compound	space group	system	method	remark	ΔE_sub [eV]
3R-CuYO₂	-	Ga at the Cu position, 1 in 13	SG4	-	-0.16
In₂Ga₅P₇ (indium gallium phosphide)	Cm	Sn at the In position (site 2 of 2), 1 in 4	LDA	doubtful: it includes the strain energy of another functional's geometry	1.22
ordered HgS₀.₁₂₅Te₀.₈₇₅	Fmm2	vanadium at the Hg position (site 2 of 4), 1 in 16	r2SCAN	-	-0.11
La₂Cu₂O₅ (lanthanum copper oxide)	P4₂/m	Hf at the La position, 1 in 8	MS1	doubtful: it includes the strain energy of another functional's geometry	0.23
Sr-Ir-Zn compound SrIrZn₂	R3m	La at the Sr position, 1 in 8	vdW-DF-C09	doubtful: it includes the strain energy of another functional's geometry	-0.50
TaWV2S8	Pmm2	Al substituting for V (site 1 of 2), 1 in 4	r2SCAN+rVV10	doubtful	2.16
Zr-Ga compound Zr₅Ga₄	P6₃/mcm	Pb at the Ga position (8-fold site), 1 in 16	TM	doubtful: it includes the strain energy of another functional's geometry	1.74
ZrNi₂Si₂ (zirconium nickel silicide)	I4/mmm	Ir at the Ni position, 1 in 10	r2SCAN	-	-0.21
Sr₂Pd₄CuSi₃ (strontium palladium copper silicide)	P4̄m2	Sb at the Si position (4-fold site), 1 in 12	r2SCAN+rVV10+SOC	doubtful: it includes the strain energy of another functional's geometry	-0.42
Hf₅Ge₃ (hafnium germanide)	P6₃/mcm	W at the Ge position, 1 in 12	r2SCAN+SOC	doubtful: it includes the strain energy of another functional's geometry	2.85
BaLa2ZnS5	I4/mcm	Ce substituting for La, 1 in 8	vdW-DF2	doubtful: it includes the strain energy of another functional's geometry	0.44
HfZr4Zn5	P4/mmm	Ti substituting for Hf, 1 in 4	r2SCAN+D3(BJ)	-	0.09
MnSb₂S₄	P1̄	Br at the S position (site 2 of 4), 1 in 16	SevenNet-l3i5 (machine-learned potential)	not the ground state; doubtful: it includes the strain energy of another functional's geometry	-0.05
rock-salt BaO	Fm3̄m	Cs at the Ba position, 1 in 27	r2SCAN	-	4.01
KBaSb (potassium barium antimonide)	P6₃/mmc	Rb at the Ba position, 1 in 12	HSE06	doubtful: it includes the strain energy of another functional's geometry	1.90
CaMgScIn	F-43m	Zr substituting for Sc, 1 in 8	r2SCAN	-	0.80